Simulation summary

| compound | space group | theory | result |
|---|---|---|---|
| TiNi7Sb2As2 | I4/mmm, No. 139 | DFT (r2SCAN) | Fermi-level DOS projected onto Ti 3d orbitals (per eV per Ti atom) 0.16; Fermi-level DOS projected onto Ni 3d orbitals (per eV per Ni atom) 0.35; Fermi-level DOS projected onto Sb 5s orbitals (per eV per Sb atom) 0.077; Fermi-level DOS projected onto Sb 5p orbitals (per eV per Sb atom) 0.32; Fermi-level DOS projected onto As 4s orbitals (per eV per As atom) 0.012; Fermi-level DOS projected onto As 4p orbitals (per eV per As atom) 0.44 |
| Pb3Cr2(PO4)4 | P2_1/c, No. 14 | r2SCAN+U | mean Bader atomic volume of lead 23.3 Å³; mean Bader atomic volume of chromium 7.8 Å³; mean Bader atomic volume of phosphorus 2.8 Å³; mean Bader atomic volume of oxygen 14.5 Å³ |
| MoNiRh | Imm2, No. 44 | DFT (r2SCAN) | modulus of elasticity in shear 118 GPa; elastic modulus (E) 309 GPa; Poisson's ratio 0.31; density 10.8 g/cm³; bulk modulus 273 GPa; elastic anisotropy index Aᵁ 1.0 |
| NaInP2O7 | P2_1/c, No. 14 | DFT (r2SCAN) | E_hull 0.0 meV per atom; energy of cohesion 5.10 eV per atom; density 3.70 g/cm³ |
| SrPd4Sn4 | I4/m | DFT (r2SCAN) | product of resistivity and electron mean free path along the least favourable axis 72.8 ×10⁻¹⁶ Ω m² |
| AgZnF4 | P21/c | DFT (r2SCAN) | largest on-site spin moment (sphere-integrated) 0.55 μ_B; relative energy of the lowest-lying non-altermagnetic spin structure (lowest altermagnet taken as zero) -4.2 meV per magnetic atom |
| ordered Zr0.5Ti1.5As | I4mm, No. 107 | DFT (r2SCAN) | L* value 76; a* 2; b* value 4; C* (CIELAB color) 5 |
| RbCuFe2Br8 | C2/m, No. 12 | r2SCAN+U+rVV10 | net magnetization 0.0 μ_B/atom |
| Bi3B6O14 | P1, No. 1 | DFT (r2SCAN) | mean Bader atomic volume of bismuth 17.8 Å³; mean Bader atomic volume of boron 1.2 Å³; mean Bader atomic volume of oxygen 13.1 Å³ |
| FeTi4S8 | C2/m, No. 12 | DFT (r2SCAN) | density 3.57 g/cm³ |
| SrPdGa4 | Cmcm | DFT (r2SCAN) | Pd NQCC (absolute value) 30.4 MHz; maximum palladium nuclear quadrupole resonance (NQR) frequency 8.42 MHz |
| C15H12F2N4O | P-1, No. 2 | hybrid DFT (HSE06) | calculated E_gap 3.5 eV |